Computed values

LiCe2HO3 in Immm / r2SCAN / minimum Li–H interatomic distance 1.75 Å / minimum Li–O interatomic distance 1.87 Å / minimum Ce–O interatomic distance 2.37 Å
SnAgTi$_{2}$ in P4/mmm / r2SCAN / product of resistivity and electron mean free path along the least favourable axis 86.6 ×10⁻¹⁶ Ω m²
SnNa$_{2}$SiS$_{4}$ in Pmn2$_{1}$ / r2SCAN+rVV10 / principal component of the electric field gradient at the sodium site -0.64 ×10²¹ V/m² / EFG asymmetry (Na) 0.59 / absolute value of the nuclear quadrupole coupling constant of sodium 1.60 MHz / frequency of the uppermost Na NQR line 0.844 MHz / principal component of the electric field gradient at the tin site -21.9 ×10²¹ V/m² / EFG asymmetry (Sn) 0.41
TcPaFeO$_{6}$ in P-31c / r2SCAN+U / Fe-projected spin moment magnitude from a calculation with spin-orbit coupling 3.99 μB / Tc-projected spin moment magnitude from a calculation with spin-orbit coupling 1.50 μB / net μ$_{spin}$ (SOC) 2.00 μB per formula unit
CoMn$_{3}$Ta$_{4}$ in Pmmm / r2SCAN / absorption cross section per unit volume of a small sphere in water from 400 to 700 nm 7.5 μm²/μm³ / absorption cross section per unit volume of a small sphere in water from 700 to 1350 nm 2.6 μm²/μm³
InHfSc$_{2}$C in P4/mmm / r2SCAN / 5p-projected electron count per In site in the occupied bands 2.8 / E$_{F}$-referenced center of mass of the occupied In 5p partial DOS -2.17 eV / 2p-projected electron count per C site in the occupied bands 3.5 / E$_{F}$-referenced center of mass of the occupied C 2p partial DOS -3.15 eV
MoNaO$_{3}$F in P2$_{1}$/m / HSE06 / calculated smallest valence-to-conduction band separation at the same k-point 4.82 eV / bandgap calculated with spin–orbit coupling (SOC) 4.76 eV
Ba$_{3}$Mo$_{2}$O$_{18}$P$_{4}$ in P-1 / r2SCAN+U / μ_0M_s 0.059 T